When C$_{\mathrm{Ga}}$ in Ga$_{3}$AlP$_{4}$ (gallium aluminum phosphide) [P$\bar{4}$3m, No. 215] (an ordered alloy) is calculated with r2SCAN, the Q$_{Bader}$(C), q = +1 is -1.09 e, the Q$_{Bader}$(C), q = 0 is -1.39 e and the Q$_{Bader}$(C), q = -1 is -1.79 e. We ran LAK on C_N in the TiN(001)/a-HfO$_{2}$/TiN(001) stack (in the electrode's outer plane at interface 1, at a site bonded to 5 Ti, 8.6×10¹³ per cm²) (remark: one site in one model) and found that its Bader effective charge of the C atom (negative = electrons gained) is -1.92 e.